[DFT-PBEsol] TaW₂Ag (space group Fm3̄m): volume = 16.4 Å³ per atom
[WC] Cd₂PtO₄ (space group Cmmm): bulk modulus = 125 GPa
[rVV10] Mo₄Se₆TeS (space group P1): volume = 22.3 Å³ per atom
[DFT-PBEsol] Nb4Mo8IrRh3 (space group Cm), -1.5% biaxial strain in the (001) plane: density of states within about 0.4 eV of the Fermi level = 1.066 states/eV per atom, energy relative to the unstrained cell = 12.10 meV/atom, mean in-plane stress, positive in tension = -8.551 GPa